Nb3WS8 (space group C2/m) / r2SCAN+D3(BJ) (remark: doubtful: the cell and its end members may not have kept one structure) / energy relative to the composition-weighted average of NbS$_{2}$ and WS$_{2}$ in their P-3m1 forms: 3.957 meV/atom